compound; space group; method; result
RbBeCmF6; P2_1/m; r²SCAN; "mean Bader charge (Rb) 0.92 e; mean Bader charge (Be) 1.78 e; mean Bader charge (Cm) 2.36 e; mean Bader charge (F) -0.84 e"
Y3PdSi2; Pnma; r²SCAN; "mean Bader charge (Y) 1.61 e; mean Bader charge (Pd) -1.43 e; mean Bader charge (Si) -1.69 e"
Ga3 Ta2; C2/m; r²SCAN; "mean Bader charge (Ta) 0.55 e; mean Bader charge (Ga) -0.36 e"
La1 O7 Ti3; P2_1/m; r2SCAN+U; "mean Bader charge (La) 2.22 e; mean Bader charge (Ti) 2.27 e; mean Bader charge (O) -1.29 e"
Ir2 La3 Pd1 Sn3; P-62m; r²SCAN; "mean Bader charge (La) 1.46 e; mean Bader charge (Ir) -1.57 e; mean Bader charge (Pd) -0.97 e; mean Bader charge (Sn) -0.08 e"
Ag1 Al5; P-3m1; r²SCAN; "mean Bader charge (Ag) -0.61 e; mean Bader charge (Al) 0.12 e"
Ba2 Ir1 O6 Sr1; Fm-3m; r²SCAN; "mean Bader charge (Ba) 1.61 e; mean Bader charge (Sr) 1.57 e; mean Bader charge (Ir) 2.32 e; mean Bader charge (O) -1.18 e"
beta-LaYbS3; -; r²SCAN; "mean Bader charge (La) 1.94 e; mean Bader charge (Yb) 1.85 e; mean Bader charge (S) -1.26 e"
Cl6 Rb1 Tl1 Zn2; C2/c; r2SCAN+rVV10; "mean Bader charge (Rb) 0.87 e; mean Bader charge (Tl) 0.78 e; mean Bader charge (Zn) 1.17 e; mean Bader charge (Cl) -0.67 e"
In3Bi2; C2/c; r2SCAN+rVV10; "mean Bader charge (In) 0.22 e; mean Bader charge (Bi) -0.32 e"
Ni2 Pt1 Sc4 Zn1; R-3m; r²SCAN; "mean Bader charge (Sc) 1.54 e; mean Bader charge (Ni) -1.35 e; mean Bader charge (Pt) -2.25 e; mean Bader charge (Zn) -1.21 e"
ternesite (Ca5Si2O8(SO4)); -; r²SCAN; "mean Bader charge (Ca) 1.63 e; mean Bader charge (Si) 3.30 e; mean Bader charge (S) 4.09 e; mean Bader charge (O) -1.57 e"
Nb1 Ti5 Zn6; Immm; r²SCAN; "mean Bader charge (Ti) 1.04 e; mean Bader charge (Nb) 0.30 e; mean Bader charge (Zn) -0.92 e"
I3 Pr3 Ru1; P2_1/m; r2SCAN+rVV10; "mean Bader charge (Pr) 1.42 e; mean Bader charge (Ru) -2.07 e; mean Bader charge (I) -0.73 e"
Au2BiP2; Cmcm; r²SCAN; "mean Bader charge (Au) -0.28 e; mean Bader charge (Bi) 0.45 e; mean Bader charge (P) 0.06 e"
Mg2 Pd1 Zn5; I4/mmm; r²SCAN; "mean Bader charge (Mg) 1.59 e; mean Bader charge (Pd) -1.14 e; mean Bader charge (Zn) -0.41 e"
Co8 Ti1 Zr3; R3m; r²SCAN; "mean Bader charge (Zr) 1.42 e; mean Bader charge (Ti) 1.29 e; mean Bader charge (Co) -0.70 e"
K3 Np1 O9 U2; P-3m1; r2SCAN+U; "mean Bader charge (K) 0.85 e; mean Bader charge (U) 2.84 e; mean Bader charge (Np) 2.72 e; mean Bader charge (O) -1.22 e"
S6 Sc1 Sr2 Ta1; P2_1/c; r²SCAN; "mean Bader charge (Sr) 1.57 e; mean Bader charge (Sc) 1.87 e; mean Bader charge (Ta) 2.28 e; mean Bader charge (S) -1.21 e"
Ni1 Sc3 Zn8; R3m; r²SCAN; "mean Bader charge (Sc) 1.48 e; mean Bader charge (Ni) -0.41 e; mean Bader charge (Zn) -0.50 e"
Al9 Au4 La11; Cmmm; r²SCAN; "mean Bader charge (La) 1.21 e; mean Bader charge (Au) -1.65 e; mean Bader charge (Al) -0.75 e"
B2 F8 Ra1; C2/m; r²SCAN; "mean Bader charge (Ra) 1.85 e; mean Bader charge (B) 2.52 e; mean Bader charge (F) -0.86 e"
Ba3 Ga4 Mg2; C2/m; r²SCAN; "mean Bader charge (Ba) 1.12 e; mean Bader charge (Mg) 1.07 e; mean Bader charge (Ga) -1.38 e"
ScRhGa3; Pm-3m; r²SCAN; "mean Bader charge (Sc) 1.49 e; mean Bader charge (Rh) -1.14 e; mean Bader charge (Ga) -0.12 e"